## As₂BeK₂Rb₂, slab model of the (112̄0) surface, about 8 Å thick (on the ordered crystal's own axes), with Fe for the outermost Be
SOGGA results
electron affinity (EA): 2.37 eV

## In₂O₅V in Cmcm, (001) facet, 5.1 Å film
HSE06 hybrid DFT results
magnetic moment: 0.12 Bohr magnetons per atom

## Mg2Cr2O7, (110) film, about 15 Å thick (on the ordered crystal's own axes), with Se for the outermost O
r2SCAN meta-GGA results
ionization energy: 5.59 eV

## Al₃LaPt₂ in P6/mmm, neutral La vacancy (V_La), 36-atom cell, from the pure elements
HSE06 hybrid DFT results
remark: doubtful: it includes the strain energy of another functional's geometry
energy of formation: 4.82 eV

## Hf₂IrNZr in Cmcm, (110) facet, 9.3 Å film
r²SCAN+rVV10+SOC results
remark: doubtful: it includes the strain energy of another functional's geometry
surface energy σ: 2.53 J/m^2

## Ag₅Sn, slab model of the (010) surface, about 9 Å thick ({110} on the underlying cubic axes), with Au for the outermost Ag
HISS results
mean density of states in a window of roughly ±0.2 eV centred on EF: 0.220 states/eV per atom

## Au₅Pd₂Zn in Pbam, Li dopant on an Au site (Li_Au) (site 2 of 3), 10% Li
HSE06 hybrid DFT results
mean density of states in a window of roughly ±0.4 eV centred on EF: 0.204 states/eV per atom

## NbS₃Se₅W₃ in Pm, neutral native Nb interstitial (Nbᵢ), 24-atom cell, from the pure elements
r²SCAN+rVV10 results
remark: doubtful: the cells may differ in a second way, such as a distortion that only some of them made, so their differences needn't come from the stated change
energy of formation: 0.92 eV

## Co₂FeS₄ in I4₁/amd
DFT (PBEsol) results
mean density of states in a window of roughly ±0.4 eV centred on EF: 0.671 states/eV per atom

## NiSbO2 in C2221
PET-OMat-S (machine-learned potential) results
remark: without LO-TO splitting
ω_max(Γ): 585 1/cm

## I₃K₂Na in Immm, (100) facet, 9.5 Å film
DFT (PBEsol) results
surface energy σ: 0.19 J/m^2

## ScIn2Se4 in R-3m
r2SCAN meta-GGA results
mean density of states in a window of roughly ±0.2 eV centred on EF: 0.504 states/eV per atom

## B₂CuIr₅Mg₂ in P4/mbm, Pt dopant on an Ir site (Pt_Ir) (4-fold site), 1 in 20
r²SCAN+SOC results
remark: doubtful: it includes the strain energy of another functional's geometry
substitution energy E_sub: -0.12 eV

## Ag₂BaGeS₄ in I222, (001) facet, 15.9 Å film
r2SCAN meta-GGA results
electron affinity (EA): 3.55 eV

## post-perovskite magnesium metagermanate in Cmcm, Ru dopant on a Ge site (Ru_Ge), 1 in 6
r²SCAN+rVV10 results
net spin magnetic moment per cell: 2 μ_B

## perovskite LuGaO3 in Pnma
DFT (PBEsol) results
volume per atom: 10.6 Å³ per atom

## iron(III) vanadate in I4̄m2, Sn dopant on a vanadium site (Sn_V), 1 in 4
PBEsol+DMFT results
maximum long-time d-shell magnetic moment in the paramagnetic phase: 4.333 μ_B
largest equal-time local magnetic moment of any d shell: 4.408 μ_B

## CoGaMnRu in F4̄3m, (110) facet, 6.1 Å film
HSE06 hybrid DFT results
mean density of states in a window of roughly ±0.2 eV centred on EF: 0.297 states/eV per atom
spin polarisation near the Fermi level: 8.90 %
largest local spin magnetic moment μ_spin: 4.134 μ_B

## N₇Ti₄Zr₃ in R3̄m, vanadium dopant on a Zr site (site 2 of 2), 11.1% V
r2SCAN meta-GGA results
mean density of states in a window of roughly ±0.4 eV centred on EF: 0.366 states/eV per atom
spin polarisation near the Fermi level: 0.47 %
net spin magnetic moment per cell: 2.113 μ_B
largest local spin magnetic moment μ_spin: 1.800 μ_B

## CuIn3 in P21/m
PET-MAD-S 1.6 (machine-learned potential) results
remark: doubtful
volume per atom: 21.3 Å³ per atom

## CuHfZn in P6̄2m
r2SCAN meta-GGA results
mean density of states in a window of roughly ±0.2 eV centred on EF: 0.530 states/eV per atom

## ClSTl₃ in C2/m
r²SCAN+rVV10 results
lattice parameter along the a axis: 12.26 angstrom
lattice parameter b: 4.056 angstrom
c-axis length: 12.12 angstrom

## Ba₃Sr₄ in I4/mmm, (101) facet, 14.2 Å film
DFT (PBEsol) results
E_vac − EF: 2.48 eV

## S₂Se₂SnZr in Cc, neutral Se vacancy (V_Se) (next to 2 Sn and 1 Zr), 24-atom cell, from the pure elements
rev-vdW-DF2 results
remark: doubtful: it includes the strain energy of another functional's geometry
energy of formation: 0.93 eV